Simulation summary

a free-standing (101) film of 6 cation layers cut from tetragonal (P42/nmc) HfO2, indexed on a 3.6 × 3.6 × 5.2 Å cell, bare, doped with 2 Nd for Hf and 1 O vacancy per 45 Å² cell, dopants in the second cation layer
functional: one-shot HSE06 on r2SCAN+rVV10 orbitals and geometries
remark: not checked against measurements; the doped film is only metastable
solution energy (taking up hexagonal Nd2O3 and giving off monoclinic HfO2): -0.706 eV per Nd